First-principles data

With HSE06, we obtain for the complex formed by sulfur substituting for oxygen and tin substituting for hafnium in m-HfO₂ (charge +1, spin 1/2, on the O site with 3 Hf at a mean 2.08 Å, about C1 symmetry, nucleus: Hf with 7 O at 2.05 to 2.31 Å and 1 S at 2.88 Å, 2.88 Å from the atom with the most spin) (remark: this charge is never the stable one; the isotropic part lacks core polarization) an isotropic ¹⁷⁷Hf hyperfine coupling a of -12.0 MHz and an axial ¹⁷⁷Hf hyperfine coupling b (A∥ = a + 2b) of 0.39 MHz.
Calculations on Be1 Se1 in No. 216 (in tension along [100], other stresses relaxed) with RPBE (remark: past the first instability in r2SCAN) yield a true tensile stress (at 45% tensile strain) of 31.8 GPa, a true tensile stress (at 47.5% tensile strain) of 32.0 GPa, a true tensile stress (at 50% tensile strain) of 32.1 GPa, a true tensile stress (at 52.5% tensile strain) of 31.9 GPa, a true tensile stress (at 55% tensile strain) of 31.6 GPa and a true tensile stress (at 57.5% tensile strain) of 31.1 GPa.
With DD-PBE0 on r2SCAN geometries, we obtain for interstitial Ga in amorphous Ga₂O₃ (mean over cells' lowest sites) (remark: not checked against measurements; a learned potential made the glass; charge or spin leaves the guest in some cells; an electronic state is unsure; a charge between them is left out, as it didn't stay on the guest) a transition level above valence band (+3/+1) of 3.80 eV.
With r2SCAN, we obtain for O segregated at the Σ9 (221)[11̄0] symmetric tilt grain boundary in bcc W (most stable interstitial site, one solute atom per 0.90 nm²) (remark: this method missed its lab check) a segregation energy from an interstitial site in bulk W (negative if bound) of -3.54 eV.
With PBE0-D3(BJ)//ωB97X-D3(BJ), we obtain for the gas-phase abstraction SiH(N(CH3)2)3 + CH3 → Si(N(CH3)2)3 + CH4 a reaction enthalpy at 298 K of -51.7 kJ/mol.
With TASK, we obtain for a near-interface V_As plus O for Al₂O₃ on Ga-terminated GaAs(001) (1.7 Å into the GaAs from interface 1, the upper cation-terminated (001) face of GaAs against Al2O3) (remark: one site in one model; the same calculation in HSE06 missed its lab check) a transition level above valence band of GaAs (+1/-1) of 0.91 eV.
With transition-state theory on r2SCAN+rVV10, we obtain for the reaction CH3* → CH2* + H* (decomposition of an adsorbed fragment; the group's H moves to a surface Ga atom that is two bonds from its site, and its C atom bonds to a surface As atom that is bonded to its site) at two bonded surface atoms (Ga-CH3 and As-H) on GaAs (110) surface, otherwise clean (1.35 nm² cell) (remark: this method missed its lab check on barriers) a log10 of the rate constant of crossing the barrier in s⁻¹ (400 °C) of -10.2, a log10 of the rate constant of crossing the barrier in s⁻¹ (550 °C) of -6.0 and a log10 of the rate constant of crossing the barrier in s⁻¹ (700 °C) of -3.0.
Calculations on silicon diffusing interstitially in C1 Zr1 in No. 225 with HSE06 on r2SCAN geometries (remark: not checked against measurements; a hybrid on so coarse a k-mesh is unreliable in a metal) yield a migration barrier (in all three dimensions) of 2.55 eV.